(010) CuSbTe surface (space group Pnma, #62), 8.6 Å thick film by r2SCAN -> electron work function 4.96 eV
SmRhO3 (space group Pnma), (001) surface, 5.3 Å film by PBEsol -> electron work function 4.30 eV
(110) TiMoC surface (space group I4$_{1}$md, #109), 6.0 Å thick film by r2SCAN+SOC -> electron work function 3.40 eV
(10$\bar{1}$0) Be$_{2}$Ru surface (space group P6$_{3}$/mmc, #194), 7.5 Å thick film by HSE03 -> electron work function 4.44 eV
TiMo6 (space group Fmmm), (010) surface, 11.1 Å film by N12 -> electron work function 4.24 eV
(101) Ti$_{5}$Rh$_{4}$Pt surface (space group P4/mmm, #123), 5.7 Å thick film by r2SCAN -> electron work function 4.12 eV
(001) Mg$_{5}$YAg$_{6}$ surface (space group P2/m, #10), 21.3 Å thick film by optB86b-vdW -> electron work function 4.20 eV
HRhS$_{2}$, sulfur-site phosphorus (P$_{S}$) (4-fold site) in a sheet, substituted fraction x = 1/16 by LDA (remark: doubtful) -> electron work function 5.54 eV